Calculated properties

TiRh4Zn2Ge (P4/mmm), P4/mmm ordered phase, 33% dissimilar pairs; r2SCAN; lattice constant a 4.237 Å; lattice constant c 6.066 Å; density 10.11 g/cm³; mean distance to the nearest neighbour 2.599 Å
ordered Mg0.25Cd0.75S0.75Te0.25 (P3m1); PET-OMat-S (machine-learned potential); shear modulus (Hill average) 16.16 GPa; Young's modulus (Hill average) 43.45 GPa; elastic constant C11 69.20 GPa; elastic constant C12 37.80 GPa; elastic constant C13 31.92 GPa; elastic constant C33 77.28 GPa
IrCo11 (P-62m); BEEF-vdW; volume 11.4 Å³/atom
YBi (Pm-3m); HSE06; density of states within about 0.2 eV of the Fermi level 0.566 states/eV per atom